Calculated properties

orthorhombic GeSi7 [Amm2] | DFT (r2SCAN) | mass density 2.739 g/cm³ | mean nearest-neighbour (NN) spacing 2.359 Å | lattice constant a 3.865 Å | lattice constant b 7.729 Å | unit-cell parameter c 10.93 Å | ⟨d⟩ from the Ge site to its 4 NNs 2.388 Å
YScIn4N6 [Cm] | PET-OMAD-S (machine-learned potential) | compression modulus 128 GPa
CsCl-type PdCu | DFT (PBE) | mean Fermi velocity ⟨vF⟩ 3.813 10⁵ m/s | direction-averaged Drude plasma frequency 5.680 eV | (ρλ)_avg over directions 9.785 10⁻¹⁶ Ω m²
trigonal NbMo2N3 [P-3m1] | DFT (r2SCAN) | mean atomic volume 10.3 Å3/atom